Simulation summary

Compound, Space group, System, Method, Bond length r(H–O) in the defect centre [angstrom], H···O distance from the defect H atom to the nearest acceptor it points toward [angstrom]
ordered Hf0.5Zr0.5O2, Pc, "scandium–hydrogen defect pair (Sc(Hf)–H(i)), polar orthorhombic phase, alternating Hf and Zr (001) layers, charge state 0, C1 symmetry", HSE06 at r2SCAN's lattice, 0.968, 2.068
monoclinic zirconia, P2_1/c, "magnesium–hydrogen defect pair (Mg(Zr)–H(i)), defect charge -1, C1 point symmetry", HSE06 at r2SCAN's lattice, 0.981, 1.794